Computed values

1. K₂SnPbF₆ (space group Pm): DFT-PBEsol (remark: doubtful: the cell and its end members may not have kept one structure) E_mix (ref. KSnF₃ and KPbF₃, both P21/m) 1.109 meV/atom